Simulation summary

[r2SCAN meta-GGA] chlorine at the coincidence-lattice interface of iridium (111) with the (0001) face of β-phase Si3N4, 1 solute per 1.60 nm², 25:3 surface unit cell match, twist angle 30°, Si3N4 strain 3.2% and 3.2% (remark: not checked against measurements; an idealized interface, with no sites tried inside the Si3N4; may not be fully relaxed): free-surface segregation energy from a substitutional site in bulk Ir (negative if bound) (solute on the Ir fracture surface) = -6.26 eV